Calculated properties

LaMgPtAl [Cmc2₁] | r2SCAN meta-GGA | ω_p 3.12 eV | root mean square (RMS) electron velocity on the Fermi surface 4.52 ×10⁵ m/s | figure of merit ρ_0λ 23.9 ×10⁻¹⁶ Ω m² | smallest intraband plasma frequency 2.88 eV | highest plasma frequency ω_p in any direction 3.25 eV | ρλ along the most favorable axis 22.2 ×10⁻¹⁶ Ω m²
Ca2TiRuO6 [P21/c] | r2SCAN meta-GGA | density of electronic states at ε_F 0.26 per eV per atom